| formula | space group | theory | result |
|---|---|---|---|
| Ga7 Pd3 | Im3̄m | DFT-r2SCAN | interband ε2 at 3 eV 16; interband ε2 at 5 eV 5.8 |
| Mg1 N1 Sc3 | C2/m | DFT-r2SCAN | single-crystal elastic constant C46 -17.4 GPa |
| Ir1 O4 Ti1 | Pc | r2SCAN shifted to the HSE06 gap | n (λ = 589 nm, E at 35° to b) 1.92; principal refractive index at 589 nm (axis inclined 41° to c) 2.20; refractive index n at 56° from [100] (λ = 589 nm) 2.84 |
| As1 Ca1 Ir2 Si1 | P4/nmm | DFT-r2SCAN | n(Ir 5d) per atom summed over filled states 8.1; occupied Ir 5d band center relative to the Fermi level -3.40 eV; n(Si 3p) per atom summed over filled states 2.9; occupied Si 3p band center relative to the Fermi level -4.33 eV; n(As 4s) per atom summed over filled states 1.6; occupied As 4s band center relative to the Fermi level -12.31 eV |
| C₃H₆F₃O₃SSe₂ | P1̄ | r2SCAN+rVV10 | E_hull 272 meV/atom; cohesive energy per atom 3.91 eV/atom; ρ 2.54 g/cm³ |
| K3Ho2YSe6 | C2/m | r2SCAN+rVV10 | effective electron mass in the a direction 0.46 m0; effective mass of electrons along the crystallographic b axis 0.46 m0; effective electron mass along c* 0.72 m0 |
| Pd4 Sb1 Te1 | Cmc2₁ | DFT-r2SCAN | n(Pd 4d) per atom summed over filled states 9.3; occupied Pd 4d band center relative to the Fermi level -3.06 eV; n(Sb 5s) per atom summed over filled states 1.6; occupied Sb 5s band center relative to the Fermi level -10.24 eV; n(Sb 5p) per atom summed over filled states 3.2; occupied Sb 5p band center relative to the Fermi level -4.58 eV |
| Ag2 Au5 La5 | C2/m | DFT-r2SCAN | free-carrier plasma energy without interband screening 2.97 eV; minimum principal-axis bare plasma energy ħω_p,min 2.27 eV; lowest bulk plasmon energy 11.51 eV; −ε1/ε2 at 633 nm 0.71; total solar absorptance of an opaque surface 37 %; VLT (10 nm film) 39 % |